Within PBEsol, RbHBrI [Pm] (remark: doubtful) is found to have a hole mass (harmonic mean over directions) of 0.678 m_e.

CsCdP [P6$_{3}$/mmc] was studied in GAM, where its hole mass (harmonic mean over directions) equals 0.095 m_e, its shear modulus (Hill average) equals 16.08 GPa, its Young's modulus (Hill average) equals 39.58 GPa, its elastic constant C11 equals 63.06 GPa and its elastic constant C12 equals 20.20 GPa.